Computed values

[DFT (r2SCAN)] Ge2SiAs3 [C2/m]: ΔHf = -0.1 eV atom⁻¹
[DFT (r2SCAN)] Zr3Ra4O10 [I4/mmm]: ΔHf = -3.4 eV atom⁻¹
[DFT (r2SCAN)] GaTi2Ge3 [Amm2]: ΔHf = -0.5 eV atom⁻¹
[DFT (r2SCAN)] Lu15InZr16O56 [C2]: ΔHf = -3.6 eV atom⁻¹
[r²SCAN+U] CrTiSbO6 [P42nm]: ΔHf = -2.4 eV atom⁻¹
[DFT (r2SCAN)] Hf3MnCo8 [R3m]: ΔHf = -0.3 eV atom⁻¹
[DFT (r2SCAN)] NiMg7O8 [P4/mmm]: ΔHf = -2.8 eV atom⁻¹
[r²SCAN+rVV10] Cu7Au [P4/mmm]: ΔHf = 0.0 eV atom⁻¹
[r²SCAN+rVV10] AgIn3Sb2Te2 [Cmm2]: ΔHf = -0.2 eV atom⁻¹
[DFT (r2SCAN)] YPdAu2 [Pmmn]: ΔHf = -0.8 eV atom⁻¹
[DFT (r2SCAN)] D019 GaTi3: ΔHf = -0.3 eV atom⁻¹
[DFT (r2SCAN)] In6Ir4La [P-6m2]: ΔHf = -0.4 eV atom⁻¹
[DFT (r2SCAN)] IrBe4Al [F-43m]: ΔHf = -0.6 eV atom⁻¹
[DFT (r2SCAN)] GaMnRbF6 [P312]: ΔHf = -3.0 eV atom⁻¹
[DFT (r2SCAN)] ThGe [Pnma]: ΔHf = -0.8 eV atom⁻¹
[r²SCAN+U+rVV10] ReV7Cu8O32 [Cm]: ΔHf = -1.5 eV atom⁻¹